Li2Ni12P7 (space group P-6, no. 174), r2SCAN-relaxed structure by PBEsol => mean Fermi velocity v_F 2.71 ×10⁵ m/s